MnTl2Br4Cl2 in I4/mmm / PBEsol / electron band mass: 0.50 m_0
Y2PdSe (yttrium palladium selenide) in R-3m / SevenNet-l3i5 (machine-learned potential) / formation enthalpy: -1.24 eV atom⁻¹
Hf4S3Se3Te2 in P1, neutral Te-on-Se antisite defect (TeSe) (site 2 of 3), 24-atom cell, from the pure elements / vdW-DF-cx (remark: doubtful: it includes the strain energy of another functional's geometry) / formation energy E_f: 0.82 eV
CrPd9Ag2 intermetallic in P4/mmm, Cd on the Pd site (CdPd) (site 1 of 4), 1 in 18 / HISS (remark: not the ground state; doubtful) / net μ_spin per cell: 5.24 μ_B
TaPd5Al4 intermetallic in P4/mmm, (101) facet, 5.8 Å film / r2SCAN / surface energy per unit area: 1.89 J/m^2
Li2UBr6 in C2/m, (110) surface, 11.4 Å film / r2SCAN+SOC / maximum local spin moment: 1.989 μ_B / maximum on-site orbital magnetic moment (absolute value): 1.013 μ_B
Ba2ZnReO6 in Fm-3m / PBEsol (remark: doubtful: the moment doesn't fit the electron count, so bands are partly filled on this k-mesh) / maximum local spin moment: 0.469 μ_B
As2S5 in Fdd2, Cl substituting for S (next to 2 As), 1 in 30 / r2SCAN (remark: doubtful: it includes the strain energy of another functional's geometry) / substitutional energy: 0.09 eV